Simulation summary

compound & space group & case & functional & remark & result \\
\hline
Fe$_5$Co$_3$ & C2/m, No. 12 & +2.4% biaxial strain in the (001) plane & GGA-PBEsol & - & average volume per atom 11.3 Å³ per atom \\
Fe$_5$Co$_4$Pt & P4/mmm, No. 123 & - & SevenNet-0 (machine-learned potential) & doubtful: it relaxed to a cell whose proportions differ from the given one's by over 8% & bulk modulus B 97 GPa \\